First-principles data

## orthorhombic CaIrO<sub>3</sub> [Cmcm]
DFT-LDA results
density of states within about 0.4 eV of the Fermi level: 0.527 states/eV per atom